DFT results

Compound & Case & Theory & Remark & Quadrupole coupling C_Q of ⁷¹Ga [MHz] & Field-gradient asymmetry η \\
\hline
low-density a-InGaZnO$_4$ (ρ = 5.53 g/cm³) & Ga atom (bonded to 4 O at 1.77 to 1.89 Å), pristine, quenched model 3 & r²SCAN & such values missed their lab check; a learned potential made the glass & -22.4 & 0.64 \\